Computed values

AlN, germanium–nitrogen complex ($\mathrm{Ge_{Al}}$–$\mathrm{N_{i}}$), charge -1, spin 1/2, about Cs symmetry, nucleus: Al with 4 N at 1.89 to 1.91 Å, 2.72 Å from the atom with the most spin, mean of 2 alike by r2SCAN on HSE06 geometries (remark: this charge is never the stable one) -> quadrupole coupling eQVzz/h of ²⁷Al -1.68 MHz, net spin on the atom (in its Voronoi cell) 0.039 electrons
α-Al$_2$O$_3$, hafnium–hafnium complex ($\mathrm{Hf_{Al}}$–$\mathrm{Hf_{Al}}$), charge 0, spin 1, about Ci symmetry, nucleus: Al with 6 O at 1.83 to 1.99 Å, 2.9 Å from the atom with the most spin, mean of 2 alike by PBEsol on HSE06 geometries (remark: the ground state is unsure) -> quadrupole coupling eQVzz/h of ²⁷Al 2.15 MHz, net spin on the atom (in its Voronoi cell) 0.004 electrons